Computed values

r2SCAN run on tetragonal Ga₃NbTi₄ (space group I4/mmm), Ga-site Al (Al_Ga) (14-fold site), 1 in 12 finished: a = 4.403 angstrom, c lattice constant = 13.19 angstrom, mean distance between the dopant and its 14 nearest neighbours = 2.944 angstrom, change in cell volume per atom = 0.188 %
HSE06 run on orthorhombic AgCu₃Ru₂(110) surface (space group Amm2), 4.4 Å film finished: work function = 4.73 eV
OFR2 run on Cu2ZnSiSTe3 (space group Cm) finished: theoretical largest spacing between adjacent energy levels near the Fermi level = 0.395 eV, theoretical HOMO-LUMO energy gap ΔE_HL = 0.395 eV
PET-OMAD-S+D3(BJ) (machine-learned potential) run on orthorhombic GaInS₂Se (space group Cmc2₁) finished: lowest zone-center optical phonon frequency (negative if imaginary) = 39.56 cm-1
BEEF-vdW run on L10 AuCu (space group P4/mmm), Si substituting for Cu, 1 in 16 finished: energy of substitution = 0.56 eV
HSE06 run on Rb2Li2Zn2TeS3 (space group C2) finished: enthalpy of mixing ΔH_mix from the I4̄m2 end members RbLiZnTe₂ and RbLiZnS₂ = 22.91 meV per atom
TM run on CoSe2 (space group P-3m1), sheet, 3 layers finished: work function = 5.52 eV
PBEsol run on monoclinic Br₂CdI₄InRb (space group C2) finished: theoretical electronic band gap = 1.95 eV
r2SCAN run on tetragonal Al₂Co₃Ga (space group P4/mmm), Ga-site Hg (Hg_Ga), 1 in 4 finished: a = 2.854 angstrom, c lattice constant = 8.582 angstrom, mean distance between the dopant and its 8 nearest neighbours = 2.565 angstrom, change in cell volume per atom = 2.788 %
r2SCAN run on monoclinic Al₅As₄InSb₂ (space group Pm) finished: enthalpy of mixing ΔH_mix from the Pm end members InAl₅Sb₆ and InAl₅As₆ = 39.61 meV per atom
PET-MAD-S 1.6 (machine-learned potential) run on Cu4ZrSnS6 (space group Cm) finished: volume per atom = 19.8 Å³ per atom
PBEsol run on Nb4W3 (space group R-3m), (0001) surface, 6.5 Å film finished: work function = 4.18 eV
r2SCAN run on tetragonal AsIn₃Sb₂ (space group P4̄m2), In-site Sn (Sn_In) (site 3 of 4), 1 in 12 finished: a = 4.565 angstrom, c lattice constant = 19.18 angstrom, mean distance between the dopant and its 4 nearest neighbours = 2.792 angstrom, change in cell volume per atom = 1.071 %
HSE06 run on triclinic Ag₈Cu(001) surface (space group P1̄), 12.2 Å film finished: work function = 4.04 eV
LDA run on Sn2Si5 (space group C2/m) (remark: doubtful: it includes the strain energy of another functional's geometry) finished: E_f = 0.11 eV per atom
PBEsol run on rhombohedral N₂TaY (space group R3̄m), Y-site La (La_Y), 1 in 7 finished: DOS within ~0.4 eV of E_F = 0.334 states/eV per atom
r2SCAN run on tetragonal Au₃NbZr₄ (space group P4/mmm) finished: a = 3.312 angstrom, c lattice constant = 14.55 angstrom
PBEsol run on Na2B2Se7 (space group P-1), K substituting for Na, 1 in 8 finished: energy of substitution = -0.44 eV
OFR2 run on tetragonal MoTa₄(100) surface (space group I4/m), 18.2 Å film (remark: doubtful: it includes the strain energy of another functional's geometry) finished: surface energy per unit area = 2.98 J/m^2
r2SCAN run on orthorhombic NSeTi₃(110) surface (space group Cmcm), 9.2 Å film finished: work function = 3.58 eV
r2SCAN run on monoclinic AgF₆V(100) surface (space group C2/m), 11.8 Å film finished: conduction band minimum below the vacuum level = 6.63 eV
PBEsol run on hexagonal Br₃FrMn(101̄0) surface (space group P6₃/mmc), 13.2 Å film (remark: not the ground state) finished: net magnetization = 1.00 μB/atom
mBEEF run on orthorhombic Ag₂GeS₄Sr(001) surface (space group I222), 3.8 Å film (remark: doubtful: it includes the strain energy of another functional's geometry) finished: surface energy per unit area = 0.34 J/m^2
r2SCAN+rVV10 run on monoclinic Nb₂SSe₂Sn₂Te₅ (space group Cm) finished: average nearest-neighbor distance for sulfur atoms = 2.407 angstrom, average nearest-neighbor distance for tellurium atoms = 2.827 angstrom